B3LYP-D4/C-PCM gives the first reaction intermediate formed when H₃PO₄ breaks the Si-O bond of SiF₃-OSi(OH)₃ (a model cluster for SiO₂) in water (4 further explicit waters, etchant at 1 mol/L, associative path; at this point: adduct) a d(Si–O) for the bond to the leaving group of 1.653 Å.
ωB97X-D3(BJ) predicts that the gas-phase proton-transfer reaction SiF₂(OH)₂ + H₂O → SiF(OH)₃ + HF has a d(Si–O) of the new bond in the first product of 1.63 Å, a Mayer bond order of the new Si-O bond in the first product of 1.25, a partial atomic charge (Hirshfeld) on Si in product 1 of 0.59 e, a length of the new hydrogen–fluorine bond in the second reaction product of 0.93 Å and a Mayer bond order (MBO) of the newly formed H–F bond in the second product of 0.97.
B3LYP-D4/C-PCM predicts that the second transition state in the aqueous cleavage of the Si-O bond of SiF3-OH by H3PO4 with H3O⁺ (3 further explicit waters, etchant at 1 mol/L, its parts already together, associative path; at this point: H transfer) has a d(Si–O) for the bond to the leaving group of 1.782 Å and an imaginary-mode frequency νi (magnitude) of 500 cm⁻¹.
B3LYP-D4/C-PCM predicts that the intermediate in the aqueous cleavage of the Si-O bond of Si(OH)3-OTi(OH)3 (a cluster model of a silicate of Ti) by water (helped by H3PO4) (3 further explicit waters, etchant at 1 mol/L, associative path; at this point: adduct) has a d(Si–O) for the bond to the leaving group of 1.789 Å.
B3LYP-D4/C-PCM gives the intermediate in the aqueous cleavage of the Si-O bond of SiH(SiH3)2-OH (a cluster model of silicon) by water (helped by H3PO4) (3 further explicit waters, etchant at 1 mol/L, associative path; at this point: adduct) a d(Si–O) for the bond to the leaving group of 2.074 Å.
B3LYP-D4/C-PCM gives the second transition state in the aqueous cleavage of the Si-O bond of Si(NH2)2(OH)-OSiH3 (a cluster model of silicon oxynitride) by HO2⁻ (keeping its O-O bond) (3 further explicit waters, etchant at 1 mol/L, associative path; at this point: H transfer) a d(Si–O) for the bond to the leaving group of 1.763 Å and an imaginary-mode frequency νi (magnitude) of 655 cm⁻¹.
B3LYP-D4/C-PCM gives the SiO₂ model cluster Si(OH)₃-OSiH₃ at the first transition state of its silicon–oxygen bond cleavage by H₃PO₄ in aqueous medium (4 further explicit waters, etchant at 1 mol/L, associative path; at this point: Si-O forms and H transfer) a d(Si–O) for the bond to the leaving group of 1.668 Å, an imaginary-mode frequency νi (magnitude) of 120 cm⁻¹, a forming Si–O bond distance of 2.285 Å and an angle between the incoming and leaving groups at the reaction center of 179 deg.
B3LYP-D4/C-PCM predicts that the third transition state in the aqueous cleavage of the Si-O bond of Si(OH)2-O in the ring Si(OH)2O(SiH2O)3 (a cluster model of SiO2) by H3PO4 with H3O⁺ (3 further explicit waters, etchant at 1 mol/L, its parts already together, associative path; at this point: Si-O breaks and 2 H transfers) has a d(Si–O) for the bond to the leaving group of 1.871 Å and an imaginary-mode frequency νi (magnitude) of 598 cm⁻¹.